We ran r2SCAN meta-GGA on Al2Co3Zn (P4/mmm) and found that its density is 7.262 g/cm³, its mean NN distance is 2.434 Å, its lattice parameter a is 2.825 Å, its unit-cell edge length c is 8.485 Å and its mean Zn-site bond distance (CN = 14) is 2.619 Å.
When Rh2ZrSc (Fm-3m) is calculated with r2SCAN meta-GGA, the density is 8.251 g/cm³, the mean NN distance is 2.817 Å, the lattice parameter a is 6.505 Å and the mean Rh-site bond distance (CN = 8) is 2.817 Å.